hexagonal Hf3Pd2In3 (P-62m) was studied in PET-MAD-S 1.6 (machine-learned potential), where its wavenumber of the lowest-lying optical phonon at the Brillouin zone centre (negative if imaginary) equals 78.38 cm^-1.
Within MS1, monoclinic Hg3SnSe2Br6 (C2/m) (remark: doubtful: it includes the strain energy of another functional's geometry) is found to have a heat of formation of -0.54 eV atom⁻¹.
Within DFT-r2SCAN, La6Bi3PSe2 (C2/m) is found to have a DOS within ~0.4 eV of E_F of 0.381 states/eV per atom, an isotropic shear modulus μ (Hill approximation) of 34.35 GPa, a Hill Young's modulus E_H of 86.64 GPa, a Poisson's ratio from the Hill-averaged bulk and shear moduli of 0.261, a longitudinal sound speed in the polycrystalline material of 3.887 km s⁻¹ and a transverse sound velocity v_t of the polycrystalline aggregate of 2.209 km s⁻¹.
Within rVV10, triclinic C14N2H6SeS (P1) (1.5 GPa) (remark: without LO-TO splitting) is found to have a highest optical phonon frequency at Γ of 3156 cm^-1.
triclinic Zn2Ge2AsP2Sb (P1) was studied in DFT-PBEsol, where its conduction-band effective mass equals 0.05 m₀.
Within rev-vdW-DF2, trigonal Sn2Sb2Te5 (P-3m1) is found to have a heat of formation of -0.21 eV atom⁻¹.
As measured, unstrained Sr3V2O7 (tetragonal, I4/mmm) has a = 3.839, c = 20.25 Å (polycrystal, powder X-ray diffraction). Within DFT-r2SCAN, Ruddlesden–Popper Sr3V2O7 (I4/mmm) (ε_[100] = +1.2%, uniaxial) is found to have a c of 20.08 Å, a theoretical density of 5.270 g cm⁻³, an average distance from each atom to its closest neighbor of 2.089 Å, a shortest Sr–neighbor distance in the first coordination shell of 2.499 Å, a largest Sr–ligand distance in the first coordination shell of 2.740 Å and a mean transverse normal strain of -0.311 %.
Within DSH, tetragonal Na2TlSbO4 (I-42m) is found to have a calculated smallest direct gap of 5.039 eV.
TaNbPd6 (P21/m) (at 2 GPa) was studied in DFT-PBEsol, where its V/N equals 14.8 A^3/atom.
Within PBE0, trigonal In3Y4BN8 (P3m1) (5 GPa) is found to have a calculated smallest direct gap of 1.929 eV.
orthorhombic K2SI3Br3 (Fmm2) was studied in DFT-PBEsol, where its V/N equals 33.3 A^3/atom.
FeZn6 (Fm-3m) (+3% biaxial strain in the (111) plane, other dimensions held) was studied in DFT-PBEsol, where its average distance from each atom to its closest neighbor equals 2.617 Å, its shortest Zn–neighbor distance in the first coordination shell equals 2.617 Å and its largest Zn–ligand distance in the first coordination shell equals 2.668 Å.